HSE06@PBE predicts that a freestanding sheet of HfZrS2Se2 (space group Cm, No. 8) (thickness 1 layer) has a theoretical energy gap of 1.60 eV. DFT-PBEsol predicts that HfVN2(11-20) (space group P-6m2, No. 187) (t_film = 7.1 Å) has an average nearest-neighbor distance ⟨dNN⟩ of 1.992 Å, a height difference between the highest and lowest nuclei in the film of 5.603 Å and a smallest interatomic separation of 1.956 Å. DFT (LDA) gives ramsdellite MnO2(1 0 0) (t_film = 13.6 Å) (remark: not the ground state) an average nearest-neighbor distance ⟨dNN⟩ of 1.830 Å, a height difference between the highest and lowest nuclei in the film of 12.97 Å and a smallest interatomic separation of 1.784 Å. DFT-PBEsol predicts that a film with its surfaces parallel to the (0001) planes of Ti (~9 Å thick) has a density of electronic states g(E) within roughly 0.2 eV on either side of the Fermi level of 1.674 states/eV per atom. DFT-PBEsol gives neutral Zn_Ga in cubic spinel ZnGa2O4 (pure-element reservoirs, 28-atom supercell) a formation energy of 2.96 eV. optB88-vdW predicts that a sheet of HfSSe (space group C2/m) (2 layers) has a conduction-band effective mass of 0.50 m_e. DFT-PBEsol gives Fe2RhCo (space group Fm-3m, No. 225) a density of electronic states g(E) within roughly 0.2 eV on either side of the Fermi level of 0.897 states/eV per atom, an average vF of 2.953 10⁵ m/s, a spin polarization near the Fermi level of -69.22 %, a Hill shear modulus of 79.37 GPa, an E_Hill of 212.5 GPa and a C11 of 274.9 GPa. r2SCAN+D3(BJ) predicts that Hf2ZrSTeSe4 (space group Cm, No. 8) has an average distance from Se to its 3 nearest neighbors of 2.670 Å and an average distance from Te to its 3 nearest neighbors of 2.893 Å.